{"compound": "Pt2SSe2Te", "space_group": "P3m1", "method": "r²SCAN+rVV10", "volumetric mass density [g/cm3]": 8.755, "⟨d_NN⟩ [Å]": 2.518, "a-axis length [Å]": 3.740, "unit-cell parameter c [Å]": 11.08, "mean radius of the first coordination shell around the platinum site [Å]": 2.504}
{"compound": "V2NbSi", "space_group": "Ama2", "method": "PBEsol", "volumetric mass density [g/cm3]": 6.684, "⟨d_NN⟩ [Å]": 2.433, "a-axis length [Å]": 4.836, "b-axis lattice constant [Å]": 6.776, "unit-cell parameter c [Å]": 6.760, "⟨d_NN⟩ (V site, 14-fold coordination) [Å]": 2.786}
{"compound": "ordered Li3As0.5P0.5", "space_group": "P-6m2", "method": "HSE06", "volumetric mass density [g/cm3]": 2.031, "⟨d_NN⟩ [Å]": 2.483, "a-axis length [Å]": 4.271, "unit-cell parameter c [Å]": 7.632, "⟨d_NN⟩ (P site, 11-fold coordination) [Å]": 2.637}
{"compound": "ZnZr3", "space_group": "I4/mmm", "method": "r2SCAN", "volumetric mass density [g/cm3]": 6.847, "⟨d_NN⟩ [Å]": 3.024, "a-axis length [Å]": 4.276, "unit-cell parameter c [Å]": 8.995, "⟨d_NN⟩ (Zr site, 12-fold coordination) [Å]": 3.076}